Computed values

## 6-atom Rh cluster on β-Si3N4(10-10) with 4.5 NH2 and 4.5 NH per nm², most stable of the structures adsorbed flat
r2SCAN+rVV10 results
remark: a lower flat form between the capping groups may have been missed
shortest Rh-Rh distance in the cluster: 2.33 Å
distance to the nearest surface H atom: 2.12 Å
Bader charge transfer from the cluster to the support (positive when the cluster loses electrons): -0.21 e
net spin magnetization of the cluster by Hirshfeld partitioning: 5.8 Bohr magnetons
adhesion energy relative to the free cluster frozen in its supported geometry (positive = bound): 4.09 eV